Calculated properties

According to PBEsol, AlPb₂TaO₆ [Fm3̄m, No. 225] has a volume per atom of 12.0 A^3/atom.